First-principles data

## Zn2HgS2Te (#119), external pressure of 6 GPa
GLLB-SC results
hole mass (harmonic mean over directions): 0.233 m_e

## CaBeSbH (#156)
r2SCAN+SOC results
hole mass (harmonic mean over directions): 0.278 m_e

## C6H8N2Se2 (#14)
r2SCAN+D3(BJ) results
volume: 11.3 Å³ per atom

## ZrMoN2 (P-6)
r2SCAN results
volume: 11.8 Å³ per atom

## RbVBr6 (F-43m), +3% uniaxial strain along [001]
r2SCAN results
energy relative to the unstrained cell: 0.488 meV/atom
uniaxial stress, positive in tension: 0.169 GPa

## manganese aluminum (#221), (110) biaxial strain, ε = +1%
PBEsol results
magnetic moment: 0.94 μB per atom

## ordered In0.4Ga0.2Al0.4P (#119)
PBEsol results
volume: 22.2 Å³ per atom

## MnGeF4 (#15)
HSE06 results
magnetic moment: 0.83 μB per atom